DFT results

PBEsol on HSE06 geometries gives the complex formed by a W atom occupying an In lattice site and a Zn vacancy (WIn–VZn) in monoclinic ZnGaInO$_4$ (P2/m, monoclinic) (Ga and Zn ordered in rows, charge +2, spin 1/2, on the In site with 6 O at a mean 2.19 Å, about C1 symmetry, nucleus: In with 6 O at 2.13 to 2.29 Å, 3.27 Å from the atom with the most spin) (remark: not fully relaxed; the isotropic part lacks core polarization) an indium-115 isotropic HFC constant of -14.7 MHz and a ¹¹⁵In anisotropic HF coupling A$_{aniso}$ (A∥ = A$_{iso}$ + 2A_aniso) of -0.20 MHz. HSE predicts that a Cr atom occupying an In lattice site (CrIn) in c-In$_2$O$_3$ (charge +1, spin 1, on the In site with 6 O at a mean 2.19 Å, about C2 symmetry, nucleus: In with 6 O at 2.13 to 2.26 Å, 3.33 Å from the atom with the most spin, mean of 2 alike) (remark: the isotropic part lacks core polarization) has an indium-115 isotropic HFC constant of 44.6 MHz and a ¹¹⁵In anisotropic HF coupling A$_{aniso}$ (A∥ = A$_{iso}$ + 2A_aniso) of 1.71 MHz.